First-principles data

compound; symmetry; system; theory; remark; calculated energy band gap [eV]; expt.
Hf₂SnSiO₈; Imm2; -; HSE06@PBE; -; 4.41; -
CuAu-type copper indium sulfide; -; -1.6% biaxial strain in the (001) plane; GW (G0W0@HSE06); -; 1.05; unstrained CuInS2 (I-42d): band gap 1.54 eV (direct)
post-perovskite CaPtO₃; -; -; HSE12; -; 3.57; -
TiCoGe; P63mc; -; DFT-PBEsol; -; 0.00; -
BaAu₂VSe₄; I222; spins alternating (001) planes; DFT (r2SCAN); -; 0.00; -
ScAuSn; Pnma; -; AM05; -; 0.00; -
Nd3FeSn; Pm-3m; -; DFT-PBEsol; doubtful; 0.00; -
Na₂MgHgF₆; R3; R3 order with 46% unlike pairs; hybrid DFT (HSE06); -; 4.42; -